When vacancy-mediated migration of calcium in TiB2 (titanium diboride) (P6/mmm) (substitutional on the Ti site, paired with V_Ti) is calculated with r²SCAN, the net Bader charge of the Ca atom in the transition state is 1.11 e, the m_Ca at the TS is 0 μB, the V_rel (saddle point) is 12.0 Å^3, the minimum Ca-B distance at the transition state is 2.43 Å and the minimum Ca-Ti distance at the transition state is 2.60 Å.